Computed values

When cubic zinc-blende AlN with 12.5% of the cations substituted by B and 12.5% by Gd (fully relaxed Al$_{36}$B$_6$Gd$_6$N$_{48}$ supercell, one special quasi-random structure) is calculated with r2SCAN+rVV10, the average effective coordination number of Al is 3.9, the average bond length of Al is 1.899 angstrom, the average effective coordination number of Gd is 4.1, the average bond length of Gd is 2.252 angstrom, the average effective coordination number of B is 3.1 and the average bond length of B is 1.531 angstrom. When rock salt Al0.75Sc0.25N with P on 4.17% of the anion sites (fully relaxed Al$_{36}$Sc$_{12}$P$_2$N$_{46}$ supercell, one special quasi-random structure) is calculated with r2SCAN+rVV10, the average effective coordination number of Al is 5.6, the average bond length of Al is 2.060 angstrom, the average effective coordination number of Sc is 5.9, the average bond length of Sc is 2.173 angstrom, the average effective coordination number of N is 5.7 and the average bond length of N is 2.080 angstrom. We ran r2SCAN+rVV10 on Al-substituted polar orthorhombic ZrO$_2$ with Al on 12.5% of cation sites and 3.12% of the O sites vacant to compensate it (epitaxially strained to the (001) plane of the polar phase at 0% biaxial strain, in its own lowest-energy orientation, single Zr$_{28}$Al$_4$O$_{62}$ SQS) (remark: the best-oriented polar phase is strongly distorted) and found that its average effective coordination number of Al is 5.1, its average bond length of Al is 1.890 angstrom, its average effective coordination number of Zr is 6.3, its average bond length of Zr is 2.126 angstrom, its average effective coordination number of O is 3.1 and its average bond length of O is 2.088 angstrom. We ran r2SCAN+rVV10 on P21/c-phase Hf$_{0.5}$Zr$_{0.5}$O$_2$ with 6.25% of cation sites Al, 3.12% of cation sites Ti and 1.56% of O sites vacant to compensate charge (fully relaxed Zr$_{15}$Hf$_{14}$Al$_2$TiO$_{63}$ supercell, one special quasi-random structure) and found that its average effective coordination number of Al is 5.3, its average bond length of Al is 1.923 angstrom, its average effective coordination number of Hf is 6.6, its average bond length of Hf is 2.118 angstrom, its average effective coordination number of Zr is 6.5 and its average bond length of Zr is 2.127 angstrom. We ran r2SCAN+rVV10 on zinc blende AlN with B on 12.5% of the cation sites and La on 12.5% of the cation sites (stress-free, one quasi-random Al36B6La6N48 cell) and found that its average effective coordination number of Al is 3.9, its average bond length of Al is 1.904 angstrom, its average effective coordination number of La is 4.2, its average bond length of La is 2.356 angstrom, its average effective coordination number of B is 3.1 and its average bond length of B is 1.530 angstrom. We ran r2SCAN+rVV10 on NaCl-type AlN with 6.25% Mg and 2.08% W substitution on the cation sublattice (fully relaxed Al$_{44}$Mg$_3$WN$_{48}$ supercell, one special quasi-random structure) and found that its average effective coordination number of Al is 5.9, its average bond length of Al is 2.023 angstrom, its average effective coordination number of Mg is 6.0, its average bond length of Mg is 2.103 angstrom, its average effective coordination number of W is 5.9 and its average bond length of W is 2.008 angstrom. When NaCl-type Al$_{0.75}$Sc$_{0.25}$N with 4.17% Ca and 4.17% Si substitution on the cation sublattice (fully relaxed Al$_{32}$Sc$_{12}$Si$_2$Ca$_2$N$_{48}$ supercell, one special quasi-random structure) is calculated with r2SCAN+rVV10, the average effective coordination number of Al is 5.8, the average bond length of Al is 2.059 angstrom, the average effective coordination number of Sc is 5.9, the average bond length of Sc is 2.163 angstrom, the average effective coordination number of Ca is 5.9 and the average bond length of Ca is 2.255 angstrom.